DFT results

- N dangling bond (backed by two Si) near the interface of Si3N4 on GaN(1-100), 1.5 Å into the amorphous Si3N4 from interface 1, Fermi level at the VBM of GaN, against H2 molecules: HISS (remark: one site in one model; not checked against measurements) formation energy in charge state +1, referenced to the H-passivated site 0.33 eV, formation energy in charge state 0, referenced to the H-passivated site 2.19 eV, formation energy in charge state -1, referenced to the H-passivated site 4.89 eV